Computed values

HSE06+D3 predicts that Ag2PbSeS2 in Cmc21 has a calculated direct gap Eg^dir of 0.24 eV, a calculated Eg (with SOC) of 0.25 eV, a mass density of 6.16 g/cm3 and an energy relative to competing phases of 183 meV per atom.